DFT results

Task: estimate the HISS result for Pd2Cu2Sn (space group I4mm) (with the lattice vectors of Au2Cu2Sn).
Answer: theoretical VBM–CBM gap 0.00 eV